Computed values

compound & space group & functional & remark & K/μ & longitudinal speed of sound [km s⁻¹] & transverse speed of sound [km s⁻¹] & mean sound velocity vm [km s⁻¹] & θD [K] & minimum lattice thermal conductivity [W/m·K] \\
\hline
Al7Ca2 & R-3m & r2SCAN & metallic, and in good metals electrons carry most of the heat & 1.94 & 6.65 & 3.68 & 4.10 & 448 & 1.1 \\
OTa6 & C2/m & r2SCAN & metallic, and in good metals electrons carry most of the heat & 2.71 & 4.63 & 2.30 & 2.58 & 303 & 0.80 \\